Calculated properties

With r2SCAN meta-GGA, we obtain for Ag substituting for Mo at the (112)[1-10] symmetric tilt grain boundary in C11b MoSi2 (1.22 solute atoms per nm²) a shortest Ag-Si distance of 2.60 Å, a Bader charge of the Ag solute of -0.10 e and an expansion normal to the boundary, relative to the clean one of 0.07 Å.